First-principles data

When HfOH₂ (No. 59) is calculated with r2SCAN meta-GGA, the average volume per atom is 7.9 Å3/atom.
We ran r2SCAN meta-GGA on Nb₂V₅O₁₀ (No. 2) and found that its bulk elastic modulus is 92 GPa.
We ran r2SCAN meta-GGA on Ni3Pd13 (Amm2) and found that its formation energy is 0.00 eV atom⁻¹.
We ran r2SCAN+U+rVV10 on AgMnSbO4F2 (P21/c) and found that its largest atom-resolved magnetic moment is 2.60 μ_B, its magnetisation μ0M is 0.32 T and its energy by which FM order is favored over the best competing order is 1 meV per magnetic atom.
When SrV₂O₅ (No. 15) is calculated with r2SCAN+U, the G is 38 GPa and the Young's modulus (Y) is 102 GPa.
We ran HSE06 hybrid DFT on RaCN₂ (No. 140) and found that its theoretical smallest direct band-gap energy Eg,dir is 3.92 eV.
We ran r2SCAN meta-GGA on CuFeCr₄S₈ (No. 216) and found that its G is 46 GPa and its Young's modulus (Y) is 119 GPa.
When CaC₂ (No. 136) is calculated with HSE06 hybrid DFT, the theoretical energy band gap is 3.20 eV.
When Na₄Fe₃OsO₁₂ (No. 2) is calculated with r2SCAN+U, the largest atom-resolved magnetic moment is 3.55 μ_B, the magnetisation μ0M is 0.71 T, the spin polarization ratio at the Fermi energy (absolute value) is 25 % and the energy by which FM order is favored over the best competing order is 41 meV per magnetic atom.
We ran r2SCAN+rVV10 on Ba₅GeN₂ (No. 11) and found that its average volume per atom is 34.3 Å3/atom.
When the (01-13) surface of Ti4Al2N (P-3m1) is calculated with r2SCAN meta-GGA, the γ_surf is 1.84 J/m2.
We ran r2SCAN+U on CuFeSc₂O₅ (No. 187) and found that its G is 55 GPa and its Young's modulus (Y) is 150 GPa.
We ran r2SCAN+U on Fe₂SiO₄(PO₄) (No. 51) and found that its largest atom-resolved magnetic moment is 4.01 μ_B, its magnetisation μ0M is 0.82 T, its spin polarization ratio at the Fermi energy (absolute value) is 95 % and its energy by which FM order is favored over the best competing order is 8 meV per magnetic atom.
We ran r2SCAN meta-GGA on Y₂Mo₃N₆ (No. 193) and found that its ρ_calc is 7.03 g/cm^3 and its cohesive energy Ec is 6.06 eV atom⁻¹.
When SrCoMnN₂ (No. 12) is calculated with r2SCAN meta-GGA, the ρ_calc is 4.86 g/cm^3, the formation energy ΔEcp relative to the most competing phases is 238 meV atom⁻¹ and the cohesive energy Ec is 4.30 eV atom⁻¹.
We ran r2SCAN+U on CuO (P42/m) and found that its net magnetization per magnetic atom after relaxation of the spin directions is 0.00 μ_B.
When MoMn₃Si₂C₂ (No. 156) is calculated with r2SCAN meta-GGA, the average volume per atom is 11.2 Å3/atom.
When BaPdSc₂O₆ (No. 2) is calculated with r2SCAN meta-GGA, the ρ_calc is 5.25 g/cm^3, the formation energy ΔEcp relative to the most competing phases is 79 meV atom⁻¹ and the cohesive energy Ec is 5.81 eV atom⁻¹.
When Ru₅B₂ (No. 194) is calculated with r2SCAN meta-GGA, the magnetic moment per atom is 0.00 Bohr magnetons per atom.
When Co₂CrGa Heusler alloy (double counting: fixed, kelvin: 600) is calculated with PBEsol+DMFT at 600 K with a fixed double counting, paramagnetic, the PM-state E_gap (DMFT) is 0.0 eV, the long-lived local magnetic moment (DMFT) is 2.50 μ_B and the instantaneous on-site magnetic moment m_inst (DMFT) is 3 μ_B.
We ran r2SCAN meta-GGA on CsCrN₂ (No. 227) and found that its ρ_calc is 5.14 g/cm^3, its formation energy ΔEcp relative to the most competing phases is -50 meV atom⁻¹, its cohesive energy Ec is 4.01 eV atom⁻¹ and its DOS at EF is 0.25 per eV per atom.
When Li₃In₃Sn₅ (No. 186) is calculated with r2SCAN+rVV10, the formation energy is -0.21 eV atom⁻¹.
We ran HSE06 hybrid DFT on RbTlGe2Te3 (P213) and found that its theoretical smallest direct band-gap energy Eg,dir is 1.78 eV and its theoretical band-gap energy (incl. SOC) is 1.34 eV.
We ran r2SCAN meta-GGA on Fe3Al4Ge (P4/nmm) and found that its average volume per atom is 12.5 Å3/atom.
When Gd₄PdO₇ (No. 12) is calculated with r2SCAN meta-GGA (remark: the magnetic order is undecided), the magnetic moment per atom is 0.00 Bohr magnetons per atom.
When the (100) face of Cu₃AlTe₄ (No. 121) is calculated with r2SCAN+rVV10, the γ_surf is 0.55 J/m2.
When the (011) face of K₅NaHg₃PbSn₂ (No. 38) is calculated with r2SCAN+rVV10, the γ_surf is 0.37 J/m2.
When Hf₃Se (No. 63) is calculated with r2SCAN meta-GGA, the bulk elastic modulus is 128 GPa.
We ran r2SCAN meta-GGA on Tc₂MnB (No. 63) and found that its G is 128 GPa and its Young's modulus (Y) is 325 GPa.
When the (101) surface of V3Rh2 (I4/mmm) is calculated with r2SCAN meta-GGA, the E_vac − EF is 3.98 eV.
When Ge₂C (No. 2) is calculated with r2SCAN meta-GGA, the formation energy is 0.06 eV atom⁻¹.
When C15 PuFe₂ is calculated with r2SCAN meta-GGA, the ρ_calc is 12.19 g/cm^3, the formation energy ΔEcp relative to the most competing phases is -1 meV atom⁻¹, the cohesive energy Ec is 4.20 eV atom⁻¹ and the DOS at EF is 1.07 per eV per atom. In the lab, PuFe2 (Fd-3m) shows a density of 12.53 g/cm³ (Cu2Mg type, X-ray).